| crystal | case | functional | remark | result |
|---|---|---|---|---|
| Ta at the grain boundary of a Σ7 (321)[-111] symmetric tilt bicrystal of bcc Mo | Mo-site substitution, solute areal density 1.08 nm⁻² | PBEsol + Landauer transport | the same calculation in r2SCAN missed its lab check on pure metals' clean boundaries; may not be converged | additional specific resistance due to the solute 0.027 fΩ m²; specific resistance 0.765 fΩ m²; ⟨R⟩, average electron reflection probability 48.6 %; conductance per area from the Landauer formula 0.6345 ×10¹⁵ S/m² |
| fcc Cu Σ3(111)[1-10] symmetric tilt GB (coherent twin) with H solute | interstitial occupancy, solute areal density of 6.02×10¹⁴ cm⁻² | PBEsol + Landauer transport | the same calculation in r2SCAN missed its lab check on pure metals' clean boundaries; the solute hardly binds there; the solute's site lies off the boundary plane; may not be converged | additional specific resistance due to the solute 0.0847 fΩ m²; specific resistance 0.111 fΩ m²; ⟨R⟩, average electron reflection probability 11.0 %; conductance per area from the Landauer formula 0.9917 ×10¹⁵ S/m² |
| interstitial O at the asymmetric 53° grain boundary (12 -10 -2 3)/(-4 -6 10 13) in hcp Ru | site ranked 1 of 161 from the most stable by a learned potential, 0.77 solute atoms per nm² | LAK + Landauer transport | the same calculation in r2SCAN missed its lab check on pure metals' clean boundaries | additional specific resistance due to the solute 0.039 fΩ m²; specific resistance 0.834 fΩ m²; mean electron reflection probability, (12 -10 -2 3)-grain side 53.5 %; mean electron reflection probability, (-4 -6 10 13)-grain side 60.5 %; conductance per area from the Landauer formula 0.6831 ×10¹⁵ S/m² |
| Sc-decorated Σ5 (210)[001] symmetric tilt GB in face-centred cubic Rh | Rh-site substitution, solute areal density 6.19 nm⁻² | r²SCAN + Landauer transport | this method missed its lab check on pure metals' clean boundaries; may not be converged | additional specific resistance due to the solute 0.357 fΩ m²; specific resistance 0.666 fΩ m²; ⟨R⟩, average electron reflection probability 61.1 %; conductance per area from the Landauer formula 0.9170 ×10¹⁵ S/m² |
| symmetric Σ5 [001] tilt grain boundary on the (210) plane of CsCl-type NiAl containing S in place of Ni | GB solute coverage = 1.36 atoms nm⁻² | LAK + Landauer transport | the same calculation in r2SCAN missed its lab check on pure metals' clean boundaries; may not be converged | additional specific resistance due to the solute 0.258 fΩ m²; specific resistance 1.11 fΩ m²; ⟨R⟩, average electron reflection probability 52.9 %; conductance per area from the Landauer formula 0.4775 ×10¹⁵ S/m² |
| interstitially O-doped Σ17 (1 -5 5)/(-7 -1 1) asymmetric GB (61.9°) in CoSi2 (C1, fluorite) | site ranked 55 of 77 by stability with a machine-learned interatomic potential (1 = most stable), 0.99 solute atoms/nm² | LAK + Landauer transport | the same calculation in r2SCAN missed its lab check on pure metals' clean boundaries; may depend on the cell's size; without spin, though a magnetic state lies lower; may not be converged | additional specific resistance due to the solute 0.48 fΩ m²; specific resistance 3.57 fΩ m²; mean electron reflection probability for incidence from the (1 -5 5) grain 74.0 %; mean electron reflection probability for incidence from the (-7 -1 1) grain 73.6 %; conductance per area from the Landauer formula 0.2067 ×10¹⁵ S/m² |
| interstitial C at the Σ3 (111)[1-10] symmetric tilt grain boundary in CsCl-type RuAl | GB solute coverage = 3.24 atoms nm⁻² | LAK + Landauer transport | the same calculation in r2SCAN missed its lab check on pure metals' clean boundaries; the solute hardly binds there; the solute's site lies off the boundary plane; the functionals differ widely on the added resistance; may not be converged | additional specific resistance due to the solute 0.090 fΩ m²; specific resistance 1.62 fΩ m²; ⟨R⟩, average electron reflection probability 69.2 %; conductance per area from the Landauer formula 0.4273 ×10¹⁵ S/m² |